DFT results

With r2SCAN+rVV10, we obtain for a freestanding HfO2 membrane with (100) faces and 6 cation layers, derived from the antipolar orthorhombic Pbca polymorph (indexing cell: 10.0 × 5.2 × 5.0 Å, surface substitution: O → 2 F, count on each face: 1 per 26 Å² cell) (remark: not checked against measurements; the bare film is only metastable) a total-energy change per oxygen atom of the bare film replaced by 2 F, with uptake of HF and release of H2O (exothermic if negative) of -2.781 eV and an ionization energy shift with respect to the bare film (referenced to the bulk band edge, average of both faces) of 1.23 eV.
With PBEsol on r2SCAN+rVV10 geometries, we obtain for an unsupported 8-cation-layer (011) slab cleaved from ferroelectric o-Hf0.5Zr0.5O2 (Pca21) (polar axis c, Hf and Zr in alternating planes, -1.5% biaxial strain, 1 × (OH⁻ on the positive face and H⁺ on the negative face) per 36 Å² cell) (remark: not checked against measurements; the bare film is only metastable) a H2O adsorption energy per pair of charges placed on the faces, relative to the clean slab (negative if exothermic) of -2.894 eV.